Simulation summary

## 4H-SiC, substitutional vanadium on the Si site, 4H, Si(k) site, charge state -1, 2 unpaired electrons, free-carrier scattering neglected, defect concentration 1 × 10²⁰ cm⁻³, directionally averaged
PBEsol (partly with r²SCAN force constants) + T-matrix and Boltzmann transport results
remark: the same calculation in r2SCAN missed its lab check on dopants that give free carriers; the defect's scattering is probably a little low; leaves out scattering by the defect's spin or reorientation; from a small supercell, whose images affect the defect strongly; sensitive to a small gap between the defect's levels
lattice thermal conductivity reduction at 300 K: 53 %
300 K thermal resistivity rise due to defects: 2.7 m K/kW

## GaP, Na_Ga defect, defect charge -2, concentration 1e20 cm⁻³, carrier-phonon scattering not included
HSE06 (partly with r²SCAN force constants) + T-matrix and Boltzmann transport results
remark: the same calculation in r2SCAN missed its lab check on dopants that give free carriers; the defect's scattering is probably a little low
lattice thermal conductivity reduction at 300 K: 69 %
300 K thermal resistivity rise due to defects: 19 m K/kW

## wurtzite AlN (P63mc), interstitial C, charge -2, no free-carrier scattering, 1e20 defects/cm³, averaged over directions
r²SCAN + T-matrix and Boltzmann transport results
remark: this method missed its lab check on dopants that give free carriers; the defect's scattering is probably a little low
lattice thermal conductivity reduction at 300 K: 59 %
300 K thermal resistivity rise due to defects: 4.1 m K/kW

## monoclinic HfO2 (#14), Zr_Hf defect, defect charge q = 0, n_def = 1 × 10^20 cm^-3, orientation-averaged
PBEsol (partly with r²SCAN force constants) + T-matrix and Boltzmann transport results
remark: the same calculation in r2SCAN missed its lab check; the host's anharmonic force constants fit less well than usual
lattice thermal conductivity reduction at 300 K: 3.4 %
300 K thermal resistivity rise due to defects: 2.7 m K/kW

## GaAs, Bi_Ga defect, 1 × 10²⁰ neutral defects per cubic centimeter
PBEsol (partly with r²SCAN force constants) + T-matrix and Boltzmann transport results
remark: the same calculation in r2SCAN missed its lab check; from a small supercell, whose images affect the defect strongly
lattice thermal conductivity reduction at 300 K: 54 %
300 K thermal resistivity rise due to defects: 33 m K/kW

## Ge, B_Ge defect, defect charge -1, concentration 1e20 cm⁻³, carrier-phonon scattering not included
r²SCAN + T-matrix and Boltzmann transport results
remark: this method missed its lab check on dopants that give free carriers
lattice thermal conductivity reduction at 300 K: 21 %
300 K thermal resistivity rise due to defects: 4.5 m K/kW

## β-Si3N4, Mg_Si defect, -2 charge state, 1 × 10²⁰ defects per cm³, excluding scattering by free carriers, isotropic average
PBEsol (partly with r²SCAN force constants) + T-matrix and Boltzmann transport results
remark: the same calculation in r2SCAN missed its lab check on dopants that give free carriers; the defect's scattering is probably a little low; this method makes the pure crystal's conductivity far too high; a defect's relative effect may be much too large
lattice thermal conductivity reduction at 300 K: 47 %

## c-BN, As_N defect, 1 × 10²⁰ neutral defects per cubic centimeter
PBEsol (partly with r²SCAN force constants) + T-matrix and Boltzmann transport results
remark: the same calculation in r2SCAN missed its lab check
lattice thermal conductivity reduction at 300 K: 60 %
300 K thermal resistivity rise due to defects: 1.7 m K/kW

## Si, Ir_Si defect, 1 × 10²⁰ cm⁻³ neutral defects, each with 1 unpaired spin
HSE06 (partly with r²SCAN force constants) + T-matrix and Boltzmann transport results
remark: the same calculation in r2SCAN missed its lab check; leaves out scattering by the defect's spin or reorientation; rough, as its electronic state depends on the k-points
lattice thermal conductivity reduction at 300 K: 74 %
300 K thermal resistivity rise due to defects: 17 m K/kW

## cubic BAs, Ni_i defect, 1 × 10²⁰ neutral defects per cubic centimeter
PBEsol (partly with r²SCAN force constants) + T-matrix and Boltzmann transport results
remark: the same calculation in r2SCAN missed its lab check
lattice thermal conductivity reduction at 300 K: 83 %
300 K thermal resistivity rise due to defects: 4.0 m K/kW

## zinc-blende Ge0.5Si0.5, N_Ge defect, host modeled as ordered, neutral charge state, 2S = 1, N in a relaxed off-center position, 1E20 defects/cc
PBEsol (partly with r²SCAN force constants) + T-matrix and Boltzmann transport results
remark: the same calculation in r2SCAN missed its lab check; leaves out scattering by the defect's spin or reorientation; from a small supercell, whose images affect the defect strongly; the real, disordered material conducts heat much less well
lattice thermal conductivity reduction at 300 K: 64 %
300 K thermal resistivity rise due to defects: 17 m K/kW

## corundum (Al2O3), Si_Al defect, +1 charge state, 1 × 10²⁰ defects per cm³, excluding scattering by free carriers, isotropic average
r²SCAN + T-matrix and Boltzmann transport results
remark: this method missed its lab check on dopants that give free carriers; the defect's scattering is probably a little low
lattice thermal conductivity reduction at 300 K: 3.7 %
300 K thermal resistivity rise due to defects: 0.98 m K/kW

## β-Ga2O3 (C2/m), vacancy on Ga's site, tetrahedral Ga site, charge -3, no free-carrier scattering, 1e20 defects/cm³, averaged over directions
HSE06 (partly with r²SCAN force constants) + T-matrix and Boltzmann transport results
remark: the same calculation in r2SCAN missed its lab check on dopants that give free carriers; the defect's scattering is probably a little low; the change in the bonds probably reaches beyond the atoms calculated; probably a little high, from the phonon mesh; a lower structure may have been missed; this charge state may not be the stable one
lattice thermal conductivity reduction at 300 K: 27 %
300 K thermal resistivity rise due to defects: 22 m K/kW

## ZnInGaO4 (#160), As_Zn defect, orientationally averaged, ordered configuration, 1×10²⁰ cm⁻³ defects in the +1 charge state, without scattering by free carriers
PBEsol (partly with r²SCAN force constants) + T-matrix and Boltzmann transport results
remark: the same calculation in r2SCAN missed its lab check on dopants that give free carriers; the defect's scattering is probably a little low; the real, disordered material conducts heat much less well; probably a little high, from the phonon mesh; rough, as it relaxed to another structure than r2SCAN's; that move may be an artifact of one k-point
lattice thermal conductivity reduction at 300 K: 39 %
300 K thermal resistivity rise due to defects: 28 m K/kW

## InP, vacancy on the In sublattice, defect charge -3, concentration 1e20 cm⁻³, carrier-phonon scattering not included
HSE06 (partly with r²SCAN force constants) + T-matrix and Boltzmann transport results
remark: the same calculation in r2SCAN missed its lab check on dopants that give free carriers; the defect's scattering is probably a little low; the change in the bonds probably reaches beyond the atoms calculated; from a small supercell, whose images affect the defect strongly; a lower structure may have been missed; this charge state may not be the stable one
lattice thermal conductivity reduction at 300 K: 77 %
300 K thermal resistivity rise due to defects: 46 m K/kW

## bromellite (BeO), S_O defect, defect charge q = 0, n_def = 1 × 10^20 cm^-3, orientation-averaged
HSE06 (partly with r²SCAN force constants) + T-matrix and Boltzmann transport results
remark: the same calculation in r2SCAN missed its lab check
lattice thermal conductivity reduction at 300 K: 41 %
300 K thermal resistivity rise due to defects: 1.8 m K/kW

## bixbyite In2O3 (Ia-3), Nb on In's site, C2-symmetric In site, charge +2, no free-carrier scattering, 1e20 defects/cm³
PBEsol (partly with r²SCAN force constants) + T-matrix and Boltzmann transport results
remark: the same calculation in r2SCAN missed its lab check on dopants that give free carriers; the defect's scattering is probably a little low
lattice thermal conductivity reduction at 300 K: 8.7 %
300 K thermal resistivity rise due to defects: 7.5 m K/kW

## AlAs, Zn_i defect, defect charge +2, concentration 1e20 cm⁻³, carrier-phonon scattering not included
HSE06 (partly with r²SCAN force constants) + T-matrix and Boltzmann transport results
remark: the same calculation in r2SCAN missed its lab check on dopants that give free carriers; the defect's scattering is probably a little low
lattice thermal conductivity reduction at 300 K: 62 %
300 K thermal resistivity rise due to defects: 16 m K/kW

## GaN, P_Ga defect, +2 charge state, 1 × 10²⁰ defects per cm³, excluding scattering by free carriers, isotropic average
HSE06 (partly with r²SCAN force constants) + T-matrix and Boltzmann transport results
remark: the same calculation in r2SCAN missed its lab check on dopants that give free carriers; the defect's scattering is probably a little low
lattice thermal conductivity reduction at 300 K: 37 %
300 K thermal resistivity rise due to defects: 2.5 m K/kW

## rutile SnO2 (#136), Zr_Sn defect, defect charge q = 0, n_def = 1 × 10^20 cm^-3, orientation-averaged
HSE06 (partly with r²SCAN force constants) + T-matrix and Boltzmann transport results
remark: the same calculation in r2SCAN missed its lab check
lattice thermal conductivity reduction at 300 K: 6.5 %
300 K thermal resistivity rise due to defects: 1.4 m K/kW

## MgO (Fm-3m), Sb on Mg's site, charge +3, no free-carrier scattering, 1e20 defects/cm³
r²SCAN + T-matrix and Boltzmann transport results
remark: this method missed its lab check on dopants that give free carriers; the defect's scattering is probably a little low
lattice thermal conductivity reduction at 300 K: 33 %
300 K thermal resistivity rise due to defects: 9.0 m K/kW

## InAs, Zr_In defect, defect charge +1, concentration 1e20 cm⁻³, carrier-phonon scattering not included
r²SCAN + T-matrix and Boltzmann transport results
remark: this method missed its lab check on dopants that give free carriers; the defect's scattering is probably a little low; the host's gap nearly or wholly closes in this functional
lattice thermal conductivity reduction at 300 K: 36 %
300 K thermal resistivity rise due to defects: 23 m K/kW

## cubic AlP, Ge_P defect, defect charge -1, concentration 1e20 cm⁻³, carrier-phonon scattering not included
r²SCAN + T-matrix and Boltzmann transport results
remark: this method missed its lab check on dopants that give free carriers; the defect's scattering is probably a little low
lattice thermal conductivity reduction at 300 K: 45 %
300 K thermal resistivity rise due to defects: 7.8 m K/kW

## C (#227), Sn_C defect, 1 × 10²⁰ neutral defects per cubic centimeter
PBEsol (partly with r²SCAN force constants) + T-matrix and Boltzmann transport results
remark: the same calculation in r2SCAN missed its lab check; from a small supercell, whose images affect the defect strongly
lattice thermal conductivity reduction at 300 K: 80 %
300 K thermal resistivity rise due to defects: 1.7 m K/kW

## GaSb, B_Ga defect, 1 × 10²⁰ neutral defects per cubic centimeter
HSE06 (partly with r²SCAN force constants) + T-matrix and Boltzmann transport results
remark: the same calculation in r2SCAN missed its lab check
lattice thermal conductivity reduction at 300 K: 29 %
300 K thermal resistivity rise due to defects: 10 m K/kW

## zinc-blende BP, Y_B defect, neutral charge state, relaxed off-site Y, defect density 1e20 cm^-3
r²SCAN + T-matrix and Boltzmann transport results
remark: this method missed its lab check; may not be converged in the phonon mesh
lattice thermal conductivity reduction at 300 K: 76 %
300 K thermal resistivity rise due to defects: 6.9 m K/kW